DFT results

formula & space group & case & functional & remark & formation energy [eV] \\
\hline
A15 Zr$_3$Au & Pm$\bar{3}$n & neutral point defect C$_\text{i}$, 32-atom cell, Zr-rich growth conditions & PET-OMat-S (machine-learned potential) & - & 1.2 \\
L11 PtCu & R$\bar{3}$m & neutral point defect v$_\text{Pt}$, 32-atom cell, Pt-rich growth conditions & PET-MAD-S 1.6 (machine-learned potential) & - & 2.1 \\
InAlSb$_2$ & P$\bar{4}$m2 & neutral point defect In$_\text{Al}$, 32-atom host supercell, chemical potentials taken from the elemental phases & DFT (LDA) & doubtful: it includes the strain energy of another functional's geometry & 0.1 \\
Al$_3$PAs$_2$ & P3m1 & neutral point defect v$_\text{P}$, 24-atom host supercell, chemical potentials taken from the elemental phases & DFT (r2SCAN) & doubtful: it includes the strain energy of another functional's geometry & 4.6 \\
HfTiO4 & P21 & neutral Ti vacancy, 24-atom cell, from the pure elements & DFT (PBEsol) & - & 14.7 \\
cubic SrTiO3 & Pm-3m & neutral Sr vacancy, 40-atom cell, from the pure elements & SevenNet-l3i5+D3(BJ) (machine-learned potential) & - & 8.8 \\
dhcp aluminum & - & neutral point defect v$_\text{Al}$ (site 2 of 2), 48-atom host supercell, chemical potentials taken from the elemental phases & MACE-MPA-0 (machine-learned potential) & - & 0.7 \\
MgCuSb & I$\bar{4}$m2 & neutral point defect v$_\text{Cu}$, in-plane strain: -1.5% biaxial, plane: (001), cell size: 24 atoms, μ$_i$ = μ$_i$(pure element) & DFT (PBEsol) & - & 0.1 \\
TlGaSSe & P3m1 & neutral Se vacancy (next to 3 Tl), 32-atom cell, from the pure elements & PBE+D3(BJ) & - & 0.9 \\
rhombohedral antimony telluride & R$\bar{3}$m & neutral point defect Te$_\text{i}$, in-plane strain: +3% biaxial, plane: (0001), cell size: 35 atoms, μ_Te at the Te-rich limit & PBEsol+D3(BJ) & doubtful: it includes the strain energy of another functional's geometry & 1.9 \\
RuNi & R$\bar{3}$m & neutral point defect B$_\text{i}$, 32-atom cell, Ni-rich growth conditions & DFT (PBE) & doubtful: it includes the strain energy of another functional's geometry & 0.2 \\
In$_2$Al$_3$P$_2$As$_3$ & Cm & neutral point defect v$_\text{Al}$ (next to 1 As and 3 P), 30-atom host supercell, chemical potentials taken from the elemental phases & DFT (LDA) & - & 4.5 \\
YIn$_2$GaN$_4$ & Cm & neutral point defect Ga$_\text{Y}$, 32-atom host supercell, chemical potentials taken from the elemental phases & DFT (PBE) & - & 2.1 \\
Pb$_2$TiSnO$_6$ & Amm2 & neutral point defect v$_\text{O}$ (site 2 of 5), 30-atom host supercell, chemical potentials taken from the elemental phases & MS2 & doubtful: it includes the strain energy of another functional's geometry & 3.5 \\
CdZnS$_2$ & P$\bar{4}$m2 & neutral point defect Cd$_\text{Zn}$, 32-atom host supercell, chemical potentials taken from the elemental phases & MACE-MPA-0 (machine-learned potential) & - & 0.3 \\
MgCd$_4$STe$_4$ & Cm & neutral point defect v$_\text{Cd}$ (site 1 of 4), 30-atom host supercell, chemical potentials taken from the elemental phases & PBE+D3(BJ) & doubtful: it includes the strain energy of another functional's geometry & 3.0 \\
AlGaF$_6$ & P4/mmm & neutral point defect Al$_\text{Ga}$, 32-atom host supercell, chemical potentials taken from the elemental phases & DFT (PBEsol) & - & -3.7 \\
TaWSSe3 & P3m1 & neutral Se vacancy (site 2 of 3), 24-atom cell, from the pure elements & optB88-vdW & - & 2.4 \\
Zr$_3$Ge$_3$N$_8$ & R3 & neutral point defect v$_\text{Ge}$, 28-atom host supercell, chemical potentials taken from the elemental phases & DFT (PBE) & doubtful & 6.0 \\
WSSe & P-6m2 & neutral S vacancy (site 2 of 2), 36-atom cell, from the pure elements & PET-OMat-S+D3(BJ) (machine-learned potential) & - & 3.8 \\
α-CsCl & Pm-3m & neutral Cs vacancy, 32-atom cell, Cl-rich & DFT (PBE) & doubtful: it includes the strain energy of another functional's geometry & 0.5 \\
rock-salt lanthanum arsenide & Fm$\bar{3}$m & neutral point defect v$_\text{As}$, 54-atom cell, As-rich growth conditions & DFT (PBE) & doubtful: it includes the strain energy of another functional's geometry & 2.9 \\
VSiC$_2$ & P3m1 & neutral point defect Va$_\text{Si}$ (site 1 of 2), 32-atom host supercell, chemical potentials taken from the elemental phases & DFT (PBE) & - & 5.8 \\
Sn$_2$SSe$_3$ & P3m1 & neutral point defect v$_\text{Se}$ (site 1 of 3), 24-atom host supercell, chemical potentials taken from the elemental phases & MACE-MPA-0+D3(BJ) (machine-learned potential) & - & 1.4 \\